ScZn3 intermetallic [Cmcm] by DFT-r2SCAN => number of electrons in occupied 3d states per Sc atom 2.4, occupied Sc 3d band centre relative to EF -1.62 eV, number of electrons in occupied 3d states per Zn atom 10, occupied Zn 3d band centre relative to EF -7.48 eV
Rh5Sc2SiB2 [P4/mbm] by DFT-r2SCAN => unscreened Drude plasma frequency ħω_p 3.21 eV, smallest principal Drude plasma energy ħω_p 1.39 eV, ħω of the lowest plasmon 16.29 eV, solar energy absorption of an opaque layer 48 %, luminous transmittance of a 10 nm thick film 24 %, spectral width of the indefinite-permittivity range 0.00 eV
CsBaRhH6 [F-43m] by DFT-r2SCAN => enthalpy of formation -0.52 eV/atom
SrCaPdPt [Amm2] by DFT-r2SCAN => calculated energy band gap 0.00 eV